| crystal | space group | case | functional | remark | result |
|---|---|---|---|---|---|
| In2ZrBr6 | P-3m1 | - | LDA | - | lowest zone-center optical phonon frequency (negative if imaginary) -37.27 1/cm |
| Y2Cl2I3Br | P1 | with the lattice vectors of Sc2Cl2I3Br | rVV10 | - | lowest zone-center optical phonon frequency (negative if imaginary) 44.19 1/cm |
| MgZrCu | P4/nmm | - | PET-OMat-S (machine-learned potential) | - | lowest zone-center optical phonon frequency (negative if imaginary) 91.42 1/cm |
| TaRuRhCu | Pmmm | - | MACE-MPA-0 (machine-learned potential) | - | lowest zone-center optical phonon frequency (negative if imaginary) 110.2 1/cm |
| Ga7P3As3Sb | R3m | uniaxially strained by -1.2% along [0001] | r2SCAN | - | lowest zone-center optical phonon frequency (negative if imaginary) 35.92 1/cm |
| LiSn2Br5 | P-1 | with the lattice vectors of LiSn2Cl5 | SevenNet-0 (machine-learned potential) | - | lowest zone-center optical phonon frequency (negative if imaginary) -80.15 1/cm |
| LiCd2GaS4 | I-42m | - | HSE06 | - | lowest zone-center optical phonon frequency (negative if imaginary) 69.07 1/cm |
| NbGe2 | I4/mmm | with the lattice vectors of WGe2 | r2SCAN | - | lowest zone-center optical phonon frequency (negative if imaginary) 183.0 1/cm |
| MgLa2SiO6 | R-3 | - | PBEsol | - | lowest zone-center optical phonon frequency (negative if imaginary) 38.28 1/cm; direction-averaged optical dielectric constant 4.704; long-wavelength refractive index n_∞ averaged over polarisation directions 2.169; birefringence (n_e − n_o) -0.022 |
| Mn8N | Fm-3m | - | PBEsol | doubtful | lowest zone-center optical phonon frequency (negative if imaginary) 117.9 1/cm |
| zinc-blende InSb | F-43m | +2.4% uniaxial strain along [110] | PBEsol | - | lowest zone-center optical phonon frequency (negative if imaginary) 170.9 1/cm |
| AuCd-type NbPt | - | ε = +1.6% along [001], all other strain components zero | SG4 | - | lowest zone-center optical phonon frequency (negative if imaginary) 92.41 1/cm |
| Ba3FeBi2O9 | P-3m1 | at 1.5 GPa | PET-OMat-S (machine-learned potential) | - | lowest zone-center optical phonon frequency (negative if imaginary) 56.17 1/cm |
| YRu2SiP | I4mm | with the lattice vectors of YFe2SiP | HSE06 | - | lowest zone-center optical phonon frequency (negative if imaginary) 188.7 1/cm |
| GaAlNP | R3m | - | r2SCAN | - | lowest zone-center optical phonon frequency (negative if imaginary) 122.5 1/cm |
| PdAuIn | Imma | - | HSE06 | - | lowest zone-center optical phonon frequency (negative if imaginary) 30.00 1/cm |
| Sc2CdSe4 | Fd-3m | - | PBEsol | - | lowest zone-center optical phonon frequency (negative if imaginary) 57.71 1/cm; Tr(κ_L)/3 at 300 K 4.391 W m⁻¹ K⁻¹; Tr(κ_L)/3 at 300 K with zero isotopic mass variance 4.434 W m⁻¹ K⁻¹ |
| Sr2TeI2 | P-3m1 | biaxial ε_∥ = +2%, (0001) plane | PET-MAD-S 1.6+D3(BJ) (machine-learned potential) | - | lowest zone-center optical phonon frequency (negative if imaginary) 46.41 1/cm |
| TiMnSb | P4/nmm | - | HSE06 | - | lowest zone-center optical phonon frequency (negative if imaginary) 115.6 1/cm |
| GaIn4As3Bi2 | R3m | - | PET-MAD-S 1.6 (machine-learned potential) | - | lowest zone-center optical phonon frequency (negative if imaginary) 25.01 1/cm |
| Zn2GaNO2 | Cmc21 | - | PET-OMat-S (machine-learned potential) | - | lowest zone-center optical phonon frequency (negative if imaginary) 99.80 1/cm; Tr(κ_L)/3 at 300 K 30.38 W m⁻¹ K⁻¹; Tr(κ_L)/3 at 300 K with zero isotopic mass variance 32.10 W m⁻¹ K⁻¹ |
| Ta5Ru | Cmmm | - | PET-OMat-S (machine-learned potential) | - | lowest zone-center optical phonon frequency (negative if imaginary) 97.42 1/cm |
| TiSnS4 | P3m1 | -3% biaxial strain in (0001), no Poisson relaxation | PET-OMat-S+D3(BJ) (machine-learned potential) | - | lowest zone-center optical phonon frequency (negative if imaginary) 32.70 1/cm |
| GeBiSe3 | R-3 | on the lattice of SiBiSe3 | PET-OMat-S+D3(BJ) (machine-learned potential) | - | lowest zone-center optical phonon frequency (negative if imaginary) 24.11 1/cm |
| Zr3TiBi2P2 | P3m1 | - | SevenNet-l3i5 (machine-learned potential) | - | lowest zone-center optical phonon frequency (negative if imaginary) 56.00 1/cm |
| ZnTeO4 | P2/c | +3.6% biaxial strain in the (010) plane | r2SCAN | - | lowest zone-center optical phonon frequency (negative if imaginary) 107.9 1/cm |
| Ti2Se3 | R-3c | - | HISS | - | lowest zone-center optical phonon frequency (negative if imaginary) 96.13 1/cm |
| Ca4As2BrI | R-3m | - | LDA | - | lowest zone-center optical phonon frequency (negative if imaginary) 51.52 1/cm |
| NiSi | Pmmn | +1.5% shear, axes [010] and [100] | LDA | - | lowest zone-center optical phonon frequency (negative if imaginary) 179.9 1/cm |
| LiInTe2 | P-3m1 | ε = +1.5% along [11-20], all other strain components zero | PBEsol | - | lowest zone-center optical phonon frequency (negative if imaginary) 84.65 1/cm |
| Cu2ZnSnS3Se | P1 | uniaxially strained by -1% along [010] | PET-OMAD-S+D3(BJ) (machine-learned potential) | - | lowest zone-center optical phonon frequency (negative if imaginary) 63.18 1/cm |
| Cu2ZnBr4 | I-42m | - | r2SCAN | - | lowest zone-center optical phonon frequency (negative if imaginary) 50.23 1/cm; direction-averaged optical dielectric constant 4.196; long-wavelength refractive index n_∞ averaged over polarisation directions 2.048 |